DFT results

1. YSc2InN4 (space group R-3m), neutral In-on-Sc antisite, 32-atom cell, from the pure elements: DFT-PBEsol defect formation energy 4.46 eV
2. ordered Si0.5Ge0.5 (space group Cm, #8), neutral antisite Si on the Ge sublattice (Si_Ge) (site 3 of 5), Ge-rich limit, 30-atom supercell: DFT-r2SCAN (remark: doubtful: it includes the strain energy of another functional's geometry) defect formation energy 0.00 eV
3. hexagonal lithium antimonide (space group P6_3/mmc, #194), neutral O in an interstitial position (O_i), Sb-rich limit, 24-atom supercell: WC (remark: doubtful: it includes the strain energy of another functional's geometry) defect formation energy -2.42 eV
4. ordered W0.5Mo0.5O3 (space group P4/nmm, #129), neutral antisite W on the Mo sublattice (W_Mo), 32 atoms per supercell, pure elements as reference: DFT-PBEsol (remark: doubtful) defect formation energy -0.99 eV